Calculated properties

Formula	Space group	System	Theory	Remark	Strain normal to the (001) plane [%]
L10 AuCu	#123	+0.5% equibiaxial strain in (001)	GGA-PBEsol	-	-0.783
PtS	#131	-2% equibiaxial strain in (001)	GGA-PBEsol	-	1.760
MgHgS2	P-4m2	+2% biaxial strain in the (001) plane	GGA-PBEsol	-	-3.256
TiCd	#129	+1% equibiaxial strain in (001)	GGA-PBEsol	-	-0.977
Hf2Au	#139	+2.4% equibiaxial strain in (001)	GGA-PBEsol	-	-3.262
rutile-type RuO2	-	+3% equibiaxial strain in (001)	GGA-PBEsol	-	-2.456
Pb2SnS2Se	#139	-0.75% equibiaxial strain in (001)	GGA-PBEsol	-	0.154
B3N2As	#119	+0.8% equibiaxial strain in (001)	GGA-PBEsol	-	-0.420
GaAlSb2	P-4m2	+1.5% biaxial strain in the (001) plane	GGA-PBEsol	-	-1.469
zinc-blende ZnS	F-43m	-2% biaxial strain in the (001) plane	GGA-PBEsol	doubtful	2.416
NbSiAs	#129	+1% equibiaxial strain in (001)	GGA-PBEsol	-	-0.527
GaBAs2	P-4m2	-1.2% biaxial strain in the (001) plane	r²SCAN	-	0.739
YGaN2	#115	-1% equibiaxial strain in (001)	GGA-PBEsol	-	1.340
InBN2	#115	-1% equibiaxial strain in (001)	GGA-PBEsol	-	0.711
rutile SnO2	P42/mnm	+1.5% biaxial strain in the (001) plane	GGA-PBEsol	-	-1.003
beta-Sn	I41/amd	+2.4% biaxial strain in the (001) plane	GGA-PBEsol	-	-2.231
Sc3AlN4	#139	-0.5% equibiaxial strain in (001)	GGA-PBEsol	-	0.298
TiSi3C4	P-4m2	+1% biaxial strain in the (001) plane	GGA-PBEsol	-	-0.820
D022 TaGa3	-	+2.4% equibiaxial strain in (001)	GGA-PBEsol	-	-1.221
ScAlN2	#115	-1.6% equibiaxial strain in (001)	GGA-PBEsol	-	1.920
Ga2AlNAs2	I-4m2	+2% biaxial strain in the (001) plane	GGA-PBEsol	-	-2.141
Al2AsSb	#115	-1% equibiaxial strain in (001)	GGA-PBEsol	-	0.989
rutile-type IrO2	-	+1.2% equibiaxial strain in (001)	GGA-PBEsol	-	-0.785
MgCdS2	#115	+2% equibiaxial strain in (001)	GGA-PBEsol	-	-3.146